Ge3N4 (space group P63/m), β-Si3N4-type structure, in tension along [10-10], other stresses relaxed / r2SCAN / shortest Ge–N bond length at peak stress among bonds present in the unstrained crystal: 1.85 Å / max. Ge-N interatomic distance at max. stress (zero-strain neighbor list): 2.17 Å